DFT results

bare monoclinic HfO2(-111), O atom (in C3H5O2; bonded to C, and to Hf of the surface; one of 2 alike) of reacted EtCOOH (split into C3H5O2 (on Hf) and H (on O)), coverage 0.76 per nm²; r2SCAN on r2SCAN+rVV10 geometries (remark: other products may be lower); ground-state Bader charge of O -1.25 e; Bader atomic charge q(O) in the core-hole final state, hole charge counted -0.73 e; screening electrons gained by the adsorbate with the core hole (Bader count, which overstates charge transfer) 0.21; max–min spread in initial-state O 1s chemical shifts among like atoms 0.20 eV
alpha-alumina, interstitial oxygen complexed with an yttrium atom occupying an aluminum lattice site, charge state 0; r2SCAN meta-GGA; Bader effective charge of an individual O atom at a distance of 3.4 Å from the defect center -1.67 e; Bader effective charge of an individual Al atom at a distance of 3.7 Å from the defect center 2.51 e; Bader effective charge of an individual O atom at a distance of 3.7 Å from the defect center -1.65 e; Bader effective charge of an individual O atom at a distance of 3.9 Å from the defect center -1.66 e
quartz (silica) (P3$_{2}$21, trigonal), sulfur atom occupying an oxygen lattice site complexed with an aluminum atom occupying a silicon lattice site, charge +3, atom: O with 1 Si at 1.77 Å, 1 S at 1.78 Å and 1 Al at 1.85 Å, 1.5 Å from the defect; r2SCAN meta-GGA; ground-state Bader charge of O -1.38 e; Δq$_{Bader}$(O) relative to the pristine bulk 0.24 e